crystal  space group  method  result
Rb2CdZnCl6  R-3  r²SCAN+rVV10  nearest neighbours (Zn–Cl) 2.45 Å; nearest neighbours (Cd–Cl) 2.60 Å; nearest neighbours (Rb–Cl) 3.36 Å
InGeTaO6  P-31c  r2SCAN  nearest neighbours (Ge–O) 1.90 Å; nearest neighbours (Ta–O) 1.98 Å; nearest neighbours (In–O) 2.20 Å
Pd3Ge  Pm-3m  r2SCAN  nearest neighbours (Pd–Ge) 2.75 Å; nearest neighbours (Pd–Pd) 2.75 Å
Ca2Ag3Ga4Al  P-4m2  r2SCAN  nearest neighbours (Ag–Ga) 2.54 Å; nearest neighbours (Ga–Al) 2.63 Å; nearest neighbours (Ca–Ga) 3.23 Å
C12H16Cd5Cl2N28O2  P-1  r²SCAN+rVV10  nearest neighbours (C–H) 1.09 Å; nearest neighbours (N–N) 1.15 Å; nearest neighbours (C–N) 1.33 Å; nearest neighbours (C–O) 1.43 Å; nearest neighbours (Cd–N) 2.29 Å; nearest neighbours (Cd–Cl) 2.55 Å
LiLuP4O12  C2/c  r2SCAN  nearest neighbours (P–O) 1.49 Å; nearest neighbours (Li–O) 1.97 Å; nearest neighbours (Lu–O) 2.24 Å
Rb2NaDyF6  Fm-3m  r2SCAN  nearest neighbours (Dy–F) 2.16 Å; nearest neighbours (Na–F) 2.25 Å; nearest neighbours (Rb–F) 3.12 Å
gordonite (MgAl2(PO4)2(OH)2·8H2O)  -  r2SCAN  nearest neighbours (H–O) 0.97 Å; nearest neighbours (P–O) 1.54 Å; nearest neighbours (Al–O) 1.86 Å; nearest neighbours (Mg–O) 2.05 Å
Ce3NbO6Cl3  P63/m  r²SCAN+U  nearest neighbours (Nb–O) 1.99 Å; nearest neighbours (Ce–O) 2.33 Å; nearest neighbours (Ce–Cl) 3.01 Å
YZrZn4  Pmmm  r2SCAN  nearest neighbours (Zn–Zn) 2.42 Å; nearest neighbours (Zr–Zn) 2.97 Å; nearest neighbours (Y–Zn) 3.05 Å
LiTlHg2I6  R-3  r²SCAN+rVV10  nearest neighbours (Hg–I) 2.73 Å; nearest neighbours (Li–I) 2.95 Å; nearest neighbours (Tl–I) 3.41 Å
cesium dichloroiodide  R-3m  r²SCAN+rVV10  nearest neighbours (I–Cl) 2.55 Å; nearest neighbours (Cs–Cl) 3.58 Å
CrW2Te2Se4  Pc  r²SCAN+rVV10  nearest neighbours (W–Se) 2.54 Å; nearest neighbours (Cr–Te) 2.66 Å
Y6Ge2BiSe3  C2/m  r²SCAN+rVV10  nearest neighbours (Y–Ge) 2.85 Å; nearest neighbours (Y–Se) 2.89 Å; nearest neighbours (Y–Bi) 3.02 Å
Hg2Co3O8  P-1  r²SCAN+U  nearest neighbours (Co–O) 1.79 Å; nearest neighbours (Hg–O) 2.23 Å
Hf5FeSn3  P63/mcm  r2SCAN  nearest neighbours (Hf–Fe) 2.63 Å; nearest neighbours (Hf–Hf) 2.89 Å; nearest neighbours (Hf–Sn) 2.94 Å